Simulation summary

compound & symmetry & theory & electronic density of states at the Fermi level N(E$_F$) [per eV per atom] \\
\hline
Ta$_{10}$TeSe$_3$ & P4mm, #99 & r2SCAN+rVV10 & 0.61 \\
La$_3$Pt$_4$Ga$_7$ & C2/m, #12 & r2SCAN meta-GGA & 0.50 \\
Hf2Pt2CuZn & Ibam & r2SCAN meta-GGA & 0.41 \\
EuRhSi$_3$ & I4mm, #107 & r2SCAN meta-GGA & 0.44 \\
RbCoPaS$_3$ & Cmcm, #63 & r2SCAN meta-GGA & 0.21 \\
Ba3Pt4Zn7 & C2/m & r2SCAN meta-GGA & 0.40 \\
Hf$_4$IrSi & P4/mcc, #124 & r2SCAN meta-GGA & 1.09 \\
Au$_8$Al$_2$Si & Immm, #71 & r2SCAN meta-GGA & 0.27 \\
TiCuSi$_2$ & P4/nmm, #129 & r2SCAN meta-GGA & 0.47 \\
Mg2GaBi & P4/mmm & r2SCAN meta-GGA & 0.30 \\
Ti$_2$Co$_3$Zn$_2$ & R$\bar{3}$m, #166 & r2SCAN meta-GGA & 0.56 \\
Sr2Ni2Ag & Immm & r2SCAN meta-GGA & 0.46 \\